First-principles data

LDA (VWN) gives layered hexagonal aluminum nitride (No. 194) (at 10 GPa) (remark: doubtful: it includes the strain energy of another functional's geometry) an enthalpy relative to the wurtzite phase of 50.20 meV atom⁻¹.
r²SCAN+SOC predicts that cubic magnesium telluride (MgTe) (No. 216) (at 3 GPa) has an enthalpy relative to the wurtzite phase of 0.380 meV atom⁻¹.